formula; space group; method; mean nearest-neighbour (NN) distance of antimony for a coordination number of 6 [Å]
In6Sb3Te2Se; C2/m; DFT (r2SCAN); 3.044